DFT results

dittmarite-type KMnPO4·H2O was studied in r2SCAN+U, where its gap slope with pressure equals 54.3 meV/GPa, its calculated gap slope with log volume equals -2.71 eV, its calculated least direct gap slope with log volume equals -2.76 eV, its log moment slope with log volume equals 0.03 and its hydrostatic bulk modulus equals 50.0 GPa.
Within r²SCAN, Bi2CuO4 (I4cm) is found to have a gap slope with pressure of -27.9 meV/GPa, a calculated gap slope with log volume of 1.27 eV, a calculated least direct gap slope with log volume of 0.65 eV, a log moment slope with log volume of 0.04 and a hydrostatic bulk modulus of 45.4 GPa.
C18H12N2O4 (P-1) was studied in r2SCAN+rVV10, where its gap slope with pressure equals -328 meV/GPa, its calculated gap slope with log volume equals 3.22 eV, its calculated least direct gap slope with log volume equals 3.26 eV and its hydrostatic bulk modulus equals 9.8 GPa.
Within r²SCAN, CeMnAsO (P4/nmm) is found to have a gap slope with pressure of -43.8 meV/GPa, a calculated gap slope with log volume of 2.84 eV, a calculated least direct gap slope with log volume of 4.08 eV, a log moment slope with log volume of 0.45 and a hydrostatic bulk modulus of 64.9 GPa.
Ca2BiScO6 (P2_1/c) was studied in r²SCAN, where its gap slope with pressure equals 39.6 meV/GPa, its calculated gap slope with log volume equals -5.76 eV, its calculated least direct gap slope with log volume equals -5.74 eV and its hydrostatic bulk modulus equals 145 GPa.
Within r2SCAN+rVV10, CsHgCl3 (P3_2) is found to have a gap slope with pressure of -579 meV/GPa, a calculated gap slope with log volume of 10.2 eV, a calculated least direct gap slope with log volume of 8.41 eV and a hydrostatic bulk modulus of 17.6 GPa.
Ca3CrTa3N8 (R-3m) was studied in r²SCAN, where its gap slope with pressure equals -16.7 meV/GPa, its calculated gap slope with log volume equals 3.08 eV, its calculated least direct gap slope with log volume equals 2.71 eV, its log moment slope with log volume equals 0.31 and its hydrostatic bulk modulus equals 184 GPa.
Ba3Fe(BO3)3 (R-3) was studied in r2SCAN+U, where its gap slope with pressure equals 13.2 meV/GPa, its calculated gap slope with log volume equals -1.20 eV, its calculated least direct gap slope with log volume equals -1.20 eV, its log moment slope with log volume equals 0.01 and its hydrostatic bulk modulus equals 91.1 GPa.
AlSbTe3 (P2_1/m) was studied in r2SCAN+rVV10, where its gap slope with pressure equals -48.9 meV/GPa, its calculated gap slope with log volume equals 0.95 eV, its calculated least direct gap slope with log volume equals -1.08 eV and its hydrostatic bulk modulus equals 19.4 GPa.
Within r2SCAN+U, TiVO4 (Pmn2_1) is found to have a gap slope with pressure of -26.0 meV/GPa, a calculated gap slope with log volume of 4.35 eV, a calculated least direct gap slope with log volume of 2.78 eV, a log moment slope with log volume of 0.46 and a hydrostatic bulk modulus of 167 GPa.
SrLaCoO4 (Cmcm) was studied in r2SCAN+U, where its gap slope with pressure equals -0.4 meV/GPa, its calculated gap slope with log volume equals 0.07 eV, its calculated least direct gap slope with log volume equals 0.04 eV and its hydrostatic bulk modulus equals 162 GPa.
Within r2SCAN+rVV10, orthorhombic plumbous oxide is found to have a gap slope with pressure of -51.8 meV/GPa, a calculated gap slope with log volume of 1.30 eV, a calculated least direct gap slope with log volume of 2.67 eV and a hydrostatic bulk modulus of 25.0 GPa. In the lab, PbO (Pbcm) shows a bulk modulus of 23 GPa (massicot, isothermal).
InSe3 (P1) was studied in r2SCAN+rVV10, where its gap slope with pressure equals 48.0 meV/GPa, its calculated gap slope with log volume equals -1.00 eV, its calculated least direct gap slope with log volume equals -1.07 eV and its hydrostatic bulk modulus equals 20.8 GPa.
Within r²SCAN, CuCdF4 (I4/mcm) is found to have a gap slope with pressure of 0.8 meV/GPa, a calculated gap slope with log volume of -0.09 eV, a calculated least direct gap slope with log volume of -0.13 eV, a log moment slope with log volume of 0.05 and a hydrostatic bulk modulus of 103 GPa.
KCa(NH2)3 (P2_1/c) was studied in r²SCAN, where its gap slope with pressure equals 236 meV/GPa, its calculated gap slope with log volume equals -3.59 eV, its calculated least direct gap slope with log volume equals -3.64 eV and its hydrostatic bulk modulus equals 15.2 GPa.
Sr4P2O (Cmce) was studied in r2SCAN+rVV10, where its gap slope with pressure equals -44.4 meV/GPa, its calculated gap slope with log volume equals 2.38 eV, its calculated least direct gap slope with log volume equals 2.23 eV and its hydrostatic bulk modulus equals 53.6 GPa.
Ti3Sb2(PO4)6 (R3) was studied in r²SCAN, where its gap slope with pressure equals 36.0 meV/GPa, its calculated gap slope with log volume equals -1.78 eV, its calculated least direct gap slope with log volume equals -1.47 eV and its hydrostatic bulk modulus equals 49.4 GPa.
SrLaCrSnO6 (Pc) was studied in r2SCAN+U, where its gap slope with pressure equals 19.7 meV/GPa, its calculated gap slope with log volume equals -3.40 eV, its calculated least direct gap slope with log volume equals -3.30 eV, its log moment slope with log volume equals 0.14 and its hydrostatic bulk modulus equals 173 GPa.
Mn3O4F2 (P-1) was studied in r2SCAN+U, where its gap slope with pressure equals 2.1 meV/GPa, its calculated gap slope with log volume equals -0.39 eV, its log moment slope with log volume equals 0.33 and its hydrostatic bulk modulus equals 186 GPa.
Within r²SCAN, MgZnS2 (Cm) is found to have a gap slope with pressure of 68.2 meV/GPa, a calculated gap slope with log volume of -4.66 eV, a calculated least direct gap slope with log volume of -4.66 eV and a hydrostatic bulk modulus of 68.3 GPa.
ErAgSe2 (P212121) was studied in r²SCAN (remark: 4f levels left out), where its gap slope with pressure equals -48.4 meV/GPa, its calculated gap slope with log volume equals 2.84 eV, its calculated least direct gap slope with log volume equals 2.84 eV and its hydrostatic bulk modulus equals 58.7 GPa.
Within r²SCAN, Ca(NH2)2 (P21/c) is found to have a gap slope with pressure of 54.3 meV/GPa, a calculated gap slope with log volume of -1.99 eV, a calculated least direct gap slope with log volume of -2.44 eV and a hydrostatic bulk modulus of 36.7 GPa.
Within r2SCAN+U, Mg6ZnMnO8 (P4/mmm) is found to have a gap slope with pressure of 19.2 meV/GPa, a calculated gap slope with log volume of -3.22 eV, a log moment slope with log volume of 0.08 and a hydrostatic bulk modulus of 168 GPa.
AgVP2O7 (P21/c) was studied in r2SCAN+U, where its gap slope with pressure equals -10.5 meV/GPa, its calculated gap slope with log volume equals 0.96 eV, its calculated least direct gap slope with log volume equals 0.96 eV, its log moment slope with log volume equals 0.10 and its hydrostatic bulk modulus equals 91.5 GPa.